Calculated properties

formula	space group	system	functional	result
In₂GaNSb₂	#156	-	DFT-PBEsol	lowest zone-center optical phonon frequency (negative if imaginary) 20.79 cm⁻¹
Hf₂V₂C₃	#139	-	DFT-PBEsol	lowest zone-center optical phonon frequency (negative if imaginary) 175.6 cm⁻¹
Li₂SrTiO₄	#121	same cell size and shape as Li₂BaTiO₄	DFT-r2SCAN	lowest zone-center optical phonon frequency (negative if imaginary) 120.8 cm⁻¹; mean high-frequency relative permittivity 3.300; long-wavelength index of refraction (isotropic average) 1.817; double refraction (ne − no) 0.010
AlNiP	#187	-	SevenNet-0 (machine-learned potential)	lowest zone-center optical phonon frequency (negative if imaginary) -55.66 cm⁻¹
BaSr4N2Se2	C2/m	-	r2SCAN+D3(BJ)	lowest zone-center optical phonon frequency (negative if imaginary) 39.27 cm⁻¹; mean high-frequency relative permittivity 5.596; long-wavelength index of refraction (isotropic average) 2.365
Cs2CdS2	Ibam	-1.6% biaxial strain in the (010) plane	DFT-PBEsol	lowest zone-center optical phonon frequency (negative if imaginary) 39.68 cm⁻¹; mean high-frequency relative permittivity 4.247; long-wavelength index of refraction (isotropic average) 2.061
TaNi₆In	#123	-	DFT-HSE06	lowest zone-center optical phonon frequency (negative if imaginary) 112.1 cm⁻¹
BaSnF6	R-3m	-	DFT-r2SCAN	lowest zone-center optical phonon frequency (negative if imaginary) -53.15 cm⁻¹